{"formula": "trigonal Zn₂NaRbP₂", "sg": "#164", "xc": "r²SCAN", "direction-averaged hole mass mh (harmonic mean) [m₀]": 0.231}